At the r2SCAN+D4 level, RhTe₃ in No. 62 shows a formation energy from the elements of -0.30 eV per atom.